When interstitial Mo in monoclinic HfO2 (P21/c) (in its lowest form at each charge) is calculated with DD-r2SCAN (remark: the supercell may bias an open shell's anisotropy; not checked against measurements), the change in formation energy per unit tensile biaxial strain in the (001) plane for charge state +2 with the Fermi level at the valence band maximum is -77 meV/% and the formation energy strain slope, uniaxial tension ∥ [100], q = +2, E$_{F}$ − E$_{VBM}$ = 0 is 62 meV/%. When $\mathrm{Hg_{Ga}}$ in InGaZnO$_{4}$ (No. 10) (cations ordered, energetically most favourable configuration at each charge) is calculated with HSE06 hybrid DFT (remark: the supercell may bias an open shell's anisotropy; not checked against measurements), the slope of the defect formation energy versus biaxial strain in the (001) plane (tensile positive) for charge state 0 is -134 meV/% and the strain derivative of the defect formation energy under uniaxial tension along [100], charge state 0 is -35 meV/%. When the ($\mathrm{V_{O}}$–$\mathrm{V_{O}}$) defect complex in alpha-Al$_{2}$O$_{3}$ (lowest-energy structure taken separately for each charge) is calculated with r2SCAN meta-GGA (remark: the supercell may bias an open shell's anisotropy; not checked against measurements), the change in formation energy per unit tensile biaxial strain in the (001) plane for charge state +1 with the Fermi level at the valence band maximum is 95 meV/%, the dE_f/dε for uniaxial stress ∥ [100] (ε > 0 in tension, q = +1, E$_{F}$ = E$_{VBM}$, min. over orientations) is 22 meV/% and the max. dE_f/dε over orientations (uniaxial stress ∥ [100], tensile ε > 0, q = +1, E$_{F}$ = E$_{VBM}$) is 52 meV/%. We ran DD-r2SCAN on the ($\mathrm{O_{i}}$–$\mathrm{C_{Si}}$) defect complex in α-quartz SiO$_{2}$ (lowest-energy structure taken separately for each charge) (remark: the supercell may bias an open shell's anisotropy; not checked against measurements) and found that its change in formation energy per unit tensile biaxial strain in the (001) plane for charge state +1 with the Fermi level at the valence band maximum is 27 meV/%, its dE_f/dε for uniaxial stress ∥ [100] (ε > 0 in tension, q = +1, E$_{F}$ = E$_{VBM}$, min. over orientations) is -20 meV/% and its max. dE_f/dε over orientations (uniaxial stress ∥ [100], tensile ε > 0, q = +1, E$_{F}$ = E$_{VBM}$) is 69 meV/%. When $\mathrm{Re_{Si}}$ in beta-Si$_{3}$N$_{4}$ (lowest-energy structure taken separately for each charge) is calculated with r2SCAN meta-GGA (remark: the supercell may bias an open shell's anisotropy; not checked against measurements), the change in formation energy per unit tensile biaxial strain in the (001) plane for charge state +1 with the Fermi level at the valence band maximum is -142 meV/%, the dE_f/dε for uniaxial stress ∥ [100] (ε > 0 in tension, q = +1, E$_{F}$ = E$_{VBM}$, min. over orientations) is -102 meV/% and the max. dE_f/dε over orientations (uniaxial stress ∥ [100], tensile ε > 0, q = +1, E$_{F}$ = E$_{VBM}$) is 13 meV/%. When $\mathrm{Ni_{La}}$ in hexagonal La$_{2}$O$_{3}$ (No. 164) (lowest-energy structure taken separately for each charge) is calculated with DD-r2SCAN (remark: the supercell may bias an open shell's anisotropy; not checked against measurements), the change in formation energy per unit tensile biaxial strain in the (001) plane for charge state -2 with the Fermi level at the valence band maximum is -125 meV/%, the dE_f/dε for uniaxial stress ∥ [100] (ε > 0 in tension, q = -2, E$_{F}$ = E$_{VBM}$, min. over orientations) is -40 meV/% and the max. dE_f/dε over orientations (uniaxial stress ∥ [100], tensile ε > 0, q = -2, E$_{F}$ = E$_{VBM}$) is -12 meV/%. When $\mathrm{Ga_{Sn}}$ in rutile SnO$_{2}$ (lowest-energy structure taken separately for each charge) is calculated with HSE06 hybrid DFT (remark: the supercell may bias an open shell's anisotropy; not checked against measurements), the change in formation energy per unit tensile biaxial strain in the (001) plane for charge state +1 with the Fermi level at the valence band maximum is 12 meV/% and the formation energy strain slope, uniaxial tension ∥ [100], q = +1, E$_{F}$ − E$_{VBM}$ = 0 is 2 meV/%. When $\mathrm{Mn_{Ga}}$ in beta-Ga$_{2}$O$_{3}$ (No. 12) (lowest-energy structure taken separately for each charge) is calculated with DD-r2SCAN (remark: the supercell may bias an open shell's anisotropy; not checked against measurements), the change in formation energy per unit tensile biaxial strain in the (001) plane for charge state -1 with the Fermi level at the valence band maximum is -142 meV/% and the formation energy strain slope, uniaxial tension ∥ [100], q = -1, E$_{F}$ − E$_{VBM}$ = 0 is -30 meV/%.